Calculated properties

rhombohedral KNbO3, uniaxial strain ∥ [0001]: -1% by DFT (LDA) => strain energy E_s 0.865 meV per atom, uniaxial stress (tension positive) -2.240 GPa
ordered HfSn0.5Si0.5O4 (I-4m2, #119), uniaxial strain ∥ [110]: +1.2% by DFT-r2SCAN => volume 12.0 Å^3/atom
Nb3Ru2Al7 intermetallic (Fmmm, #69) by DFT-PBE (remark: doubtful: it includes the strain energy of another functional's geometry) => E_form -0.24 eV/atom
indium gallium aluminum arsenide InGaAl4As6 (P3m1, #156) by PET-OMat-S (machine-learned potential) => lowest q = 0 optical phonon frequency ν_opt (minus sign if imaginary) 34.87 cm^-1